First-principles data

According to RPBE, zirconium diffusion along the (10-12)[1-210] symmetric tilt grain boundary in hexagonal close-packed ruthenium (remark: the same calculation in r2SCAN missed its lab check) has an E_segr vs the solute in its ground-state site in bulk Ru (<0 = bound) of -0.94 eV.